Calculated properties

CF₃COOH adsorbed on amorphous SiO₂ (OSiMe3: 2.1 nm⁻², OH: 2.1 nm⁻²), coverage 0.69 per nm², intact | HSE06-D3//r2SCAN+rVV10 (remark: not checked against measurements; one small patch, and a learned potential made the glass; the surface is metastable, as it has a lower form; at best metastable, as a reacted form is lower in r2SCAN+rVV10) | adsorption energy (negative if bound) -0.73 eV